wet-etch step in which aqueous HF₂⁻ breaks the Si-Ge bond of the SiGe cluster model Si(GeH₃)(OH)₂-GeH₃, plus 6 explicit H2O, etchant conc. 1 M, proceeding associatively | B3LYP-D4/C-PCM (remark: this method missed its lab check; ωB97M-V's barriers for Ge and SiGe are far above those from measured etch rates) | Gibbs energy rise at 25 °C (between the two points that set ωB97M-V's barrier) 48.2 kJ/mol
Si-O bond breaking by H2O in the water-solvated Si(OSiH₃)(OH)₂-OSiH₃ cluster model of SiO₂, in neat water with 4 additional explicit waters, associative route | B3LYP-D4/C-PCM (remark: this method missed its lab check) | Gibbs energy rise at 25 °C (between the two points that set ωB97M-V's barrier) 87.9 kJ/mol